{"compound": "RbLiH₂Br₂Cl₂", "space_group": "P1, #1", "method": "HSE06 hybrid DFT", "energy relative to the C2 order with 67% unlike pairs [meV/atom]": 3.762}
{"compound": "ZnHgAs₂P₂", "space_group": "C2, #5", "system": "ordering with C2 symmetry, 50% of pairs unlike", "method": "PET-MAD-S 1.6 (machine-learned potential)", "energy relative to the C2 order with 67% unlike pairs [meV/atom]": 7.902}